Calculated properties

Crystal, Symmetry, System, Functional, Remark, Result
LaAg2SbO2Se2, P4mm, -, GGA-PBEsol, without LO-TO splitting, highest Γ-point phonon frequency 411 1/cm
Cd₆S₅Te, R3, +0.5% [1-100] uniaxial strain, GW (G0W0@r2SCAN), -, calculated lowest direct bandgap 1.879 eV
Co₃Si₂, R-3m, -, GGA-PBEsol, -, mass density 6.713 g cm⁻³; mean NN distance 2.302 Å; a-axis lattice constant 4.823 Å; lattice parameter c 17.17 Å; mean Co-site bond distance (CN = 11) 2.406 Å
TeS₂ (tellurium disulfide), R-3m, -, r2SCANh, -, calculated lowest direct bandgap 0.971 eV
Pt7Al, Fm-3m, +3% uniaxial strain along [111], HSE, "doubtful: the average over energy may be far from the value at the Fermi level itself, and can even change the other way", mean density of states in a window of roughly ±0.2 eV centred on E_F 0.805 states/eV per atom
Pt2CuAgGa4, Pm, -, HSE, -, mean density of states in a window of roughly ±0.2 eV centred on E_F 0.202 states/eV per atom
TaGe, Fm-3m, -, WC, -, elastic stiffness coefficient c44 27.82 GPa; Poisson's ratio (Hill) 0.326; longitudinal wave velocity of the polycrystalline aggregate 4.595 km s⁻¹; S-wave velocity of the polycrystalline material 2.335 km s⁻¹; θ_D from elastic constants 298.9 K
SnGeSe₂, R-3m, +3% [11-20] uniaxial strain, r²SCAN, -, "E_strain 4.900 meV per atom; uniaxial stress (+ tensile, − compressive) 2.183 GPa"
In₂PbC, P6₃/mmc, -, BEEF-vdW, -, formation energy from the elements 0.7 eV/atom
BeHgSiSe₄, I-4, -, HSE, -, calculated lowest direct bandgap 2.219 eV
MoRu, P-3m1, -, MS-PBEl, -, mean density of states in a window of roughly ±0.2 eV centred on E_F 1.005 states/eV per atom
FeB-type HfSi, Pnma, -, MS-PBEl, -, mean density of states in a window of roughly ±0.4 eV centred on E_F 0.261 states/eV per atom
AsTaO4, P-4m2, -, GGA-PBEsol, -, electron band mass 0.47 m0
BaCrF6, R-3m, spins alternating (10-11) planes, HSE, -, magnetization M 0.0 μB/atom
Ba₂MnP₂O₈, C2/m, -, GGA-PBEsol, -, magnetization M 0.4 μB/atom
GaNbF₈, Cmmm, -, r2SCAN+D3(BJ), doubtful, hole effective mass (harmonic mean over directions) 4.096 m0
ZrNiPdSi₂, I-4m2, -, SevenNet-0 (machine-learned potential), -, formation energy from the elements -0.8 eV/atom
Ag₂CuSiSe₄, I-42m, -, vdW-DF-cx, -, formation energy from the elements -0.2 eV/atom
In₂Ga₃N₃Sb₂, R3m, -, HSE, -, calculated bandgap 0.0 eV
Sn₂GeSiO₈, I-4, in the unit cell of Ti₂GeSiO₈, r²SCAN, doubtful, hole effective mass (harmonic mean over directions) 7.608 m0
In4Ga3AlAs8, P-4m2, on the lattice of In4Ga3AlSb8, GGA-PBEsol, -, calculated bandgap 0.0 eV
HfZr₅C₆, C2/m, ε_biax = +1.5% in the (100) plane, r²SCAN, -, a-axis lattice constant 17.18 Å; b-axis lattice constant 3.374 Å; lattice parameter c 5.842 Å; mass density 7.372 g cm⁻³; mean NN distance 2.360 Å; minimum first-shell coordination distance d_min of C 2.351 Å
PdPbI6, R-3m, +0.75% biaxial strain in the (0001) plane, HSE, "doubtful: the k-mesh, or the interpolation on it, may be too coarse", mean density of states in a window of roughly ±0.2 eV centred on E_F 0.131 states/eV per atom
BaCaZnSe₃, P1, P1 atomic arrangement with 67% mixed pairs, GGA-PBEsol, -, hole effective mass (harmonic mean over directions) 0.446 m0; energy relative to the ordered Cmcm structure 86.79 meV per atom
HfFe₄Al, F-43m, collinear uudd ordering, GGA-PBEsol, -, mean NN distance 2.500 Å
Zr2WAg, P4/mmm, -, MACE-MPA-0 (machine-learned potential), -, elastic stiffness coefficient c44 35.72 GPa; Poisson's ratio (Hill) 0.360; longitudinal wave velocity of the polycrystalline aggregate 3.990 km s⁻¹; S-wave velocity of the polycrystalline material 1.867 km s⁻¹; θ_D from elastic constants 231.9 K
Ag₃CuS₂, I4₁/a, ε_biax = +1.6% in the (001) plane, HSE, -, strong optical absorption onset E_onset at 10 μm⁻¹ 2.659 eV; reflectivity R(λ = 589 nm) 28.44 %; RI at 589 nm 3.284; RI at 193 nm 1.962; extinction coefficient at 193 nm 1.756
Sr₂SnO₄ (distrontium stannate), P2₁/c, -0.8% [010] uniaxial strain, SevenNet-0 (machine-learned potential), -, atomic volume 17 Å3/atom
TaWSSe₃, P-3m1, 8 GPa, HSE06+D3(BJ), -, bulk elastic modulus 113 GPa
Sc5In2N7, C2/m, C2/m order with 38% unlike pairs, r²SCAN, -, hole effective mass (harmonic mean over directions) 0.894 m0
WNbS4, P-6m2, -, HSE06+D3(BJ), doubtful: it includes the strain energy of another functional's geometry, formation energy from the elements -1.1 eV/atom
Na₂SrSe₂, P-3m1, ε_biax = +1% in the (11-20) plane, HSE, -, strain perpendicular to the (11-20) plane -0.692 %